## BaPt<sub>2</sub>As<sub>2</sub> in I4/mmm, (100)-oriented surface, 6.7 Å film
r2SCAN results
mean nearest-neighbour distance: 2.677 Å
slab thickness d between the centres of the outermost atoms: 4.775 Å
minimum interatomic distance: 2.422 Å

## Nb<sub>2</sub>MoCo in Fm-3m, (110)-oriented surface, 6.6 Å film
PBEsol results
mean nearest-neighbour distance: 2.621 Å
slab thickness d between the centres of the outermost atoms: 4.365 Å
minimum interatomic distance: 2.534 Å

## TiCo<sub>3</sub> in P6<sub>3</sub>/mmc, (0001)-oriented surface, 14.4 Å film
PBEsol results
mean nearest-neighbour distance: 2.457 Å
slab thickness d between the centres of the outermost atoms: 12.29 Å
minimum interatomic distance: 2.429 Å

## Ti2VSn2S10 in C2/m, sheet, 2 layers
r²SCAN+D3(BJ) results
mean nearest-neighbour distance: 2.417 Å
separation of the outermost nuclei along the surface normal: 8.925 Å
mean interlayer distance: 5.819 Å